1. initially bare (-111) surface of monoclinic HfO₂ with sulfur replacing 6.9 oxygen atoms per square nanometer, reaction O(surface) + H2S(g) → S(surface) + H2O(g), 1.31 nm² cell: RPBE//r2SCAN+rVV10 (remark: not checked against measurements; a rebuilt layer, which a real surface needn't reach) ΔEr averaged over coverage from 0 to this value 0.32 eV, incremental reaction energy, averaged from 5.3 per nm² up to this coverage 0.41 eV